Calculated properties

| Crystal | Symmetry | System | Method | Remark | Result | measured |
|---|---|---|---|---|---|---|
| wurtzite Si0.5Ge0.5 | - | +3.6% biaxial strain in the (0001) plane, other dimensions held | DFT-PBEsol | - | lowest zone-centre optic mode frequency (negative when imaginary) 69.69 cm⁻¹ | - |
| Pb3AsPO8 | R3m | at 4 GPa | DFT-r2SCAN | doubtful | hole effective mass (harmonic mean over directions) 1.502 m_0 | - |
| PtZnO2 | P4/nmm | -2.25% biaxial strain in the (001) plane, other dimensions held | SCAN | doubtful: the result may have an error that comes from the set-up or the analysis | average electron effective mass 0.36 m_0 | - |
| zinc-blende gallium monophosphide | - | -2% uniaxial strain along [110] | PBE+D3 | doubtful | average electron effective mass 0.31 m_0 | GaP (F-43m): electron mass 0.25 m_e (n-type, cyclotron mass, B along [100], pulsed-field cyclotron resonance) |
| SnSi4C3Ge2 | R3m | at 1.5 GPa | DFT-PBEsol | - | unit cell dimension a 3.442 Å; c-axis lattice parameter 43.93 Å; mass density 4.558 g/cm³; average nearest-neighbor distance 2.003 Å; minimum first-shell coordination distance d_min of Sn 2.137 Å; maximum first-shell bond length around tin 2.137 Å | - |
| ordered Ba0.5Sr0.5HfO3 | P4/mmm | - | MS2 | - | average electron effective mass 0.46 m_0 | - |
| InB5P6 | Amm2 | - | PBE+D3(BJ) | - | electronic density of states near the Fermi level (within about 0.4 eV) 0.093 states/eV per atom | - |
| HfWO5 | I4mm | - | PET-MAD-S 1.6 (machine-learned potential) | without LO-TO splitting | highest optical phonon frequency at Γ 1035 cm⁻¹ | - |
| hcp aluminium | P6_3/mmc | +1% biaxial strain in the (0001) plane, other dimensions held | EAM (force field) | without LO-TO splitting | highest optical phonon frequency at Γ 290 cm⁻¹ | - |
| CuPt-ordered In0.5Ga0.5As | R3m | +1.5% uniaxial strain along [0001] | PBE0 | - | calculated energy band gap 1.01 eV | In0.5Ga0.5As (alloy): band gap 0.8 eV (polycrystal, 100 K, direct, n = 5e16 to 2.5e18 cm-3, photoconductivity) |
| eta-AuSn4 | Ccce | - | DFT (LDA) | - | electronic density of states near the Fermi level (within about 0.2 eV) 0.454 states/eV per atom | - |
| Fe7Pd | Cmmm | -1% uniaxial strain along [100] | DFT-PBE | - | net magnetic moment μ 2.14 μ_B/atom | - |
| Nb3Bi | Pm-3n | - | DFT-PBEsol | doubtful | electronic density of states near the Fermi level (within about 0.2 eV) 0.420 states/eV per atom | - |
| CuInAl | Fmmm | - | DFT-PBEsol | - | volume 16.9 Å^3/atom | - |
| MgCdSn2O6 | R3 | -2% biaxial strain in the (0001) plane | MACE-MPA-0 (machine-learned potential) | - | energy relative to the unstrained structure 10.34 meV/atom; mean in-plane normal stress in the tension-positive convention -6.687 GPa | - |
| BaTiO3 (barium metatitanate) | Pm-3m | on the lattice of PbTiO3 | DFT-PBE | - | calculated lowest direct band-gap energy E_dir 1.928 eV | unstrained BaTiO3 (Pm-3m): band gap 3.41 eV (thermal gap from high-temperature equilibrium conductivity (above 600 C), conductivity minimum vs PO2) |
| TiMo2ReS8 | Imm2 | - | PBE+D3(BJ) | - | mass density 5.469 g/cm³; average nearest-neighbor distance 2.388 Å; unit cell dimension a 3.156 Å; length of lattice vector b 23.85 Å; c-axis lattice parameter 5.507 Å; average nearest-neighbor distance at the 6-coordinate Ti site 2.400 Å | - |
| ordered Cd0.2Zn0.8Se | I-4m2 | -1% uniaxial strain along [001] | DFT-PBE | - | volume 24.7 Å^3/atom | - |
| α-strontium disilicide | - | -4.5% biaxial strain in the (111) plane, other dimensions held | DFT-r2SCAN | - | average nearest-neighbor distance 2.580 Å; minimum first-shell coordination distance d_min of Sr 3.107 Å; maximum first-shell bond length around strontium 3.370 Å | - |
| GeSc2S2Te2 | Imm2 | - | DFT-PBE | - | calculated lowest direct band-gap energy E_dir 0.905 eV | - |
| Co4NiAl5 | P4/m | -2.4% biaxial strain in the (001) plane | DFT-PBE | - | unit cell dimension a 6.264 Å; c-axis lattice parameter 2.960 Å; mass density 6.140 g/cm³; average nearest-neighbor distance 2.468 Å; minimum first-shell coordination distance d_min of Al 2.463 Å; maximum first-shell bond length around aluminum 2.960 Å | - |
| CuPt-ordered GaAlAs2 | R3m | at 1.5 GPa | GW (G0W0@PBEsol) | - | calculated lowest direct band-gap energy E_dir 1.602 eV | - |
| Th2ZnN3 | Immm | - | MACE-MPA-0 (machine-learned potential) | - | Voigt–Reuss–Hill shear modulus 73.51 GPa; Young's modulus E in the Hill approximation 188.3 GPa; maximum zone-centre vibrational frequency of the computational cell 624.7 cm⁻¹; Hill-averaged Poisson ratio 0.281; longitudinal wave velocity of the polycrystalline aggregate 4.766 km/s; polycrystalline shear wave velocity 2.632 km/s | - |
| ZrSi2O6 | C222 | at 3 GPa | HSE06@PBE | - | calculated energy band gap 6.83 eV | - |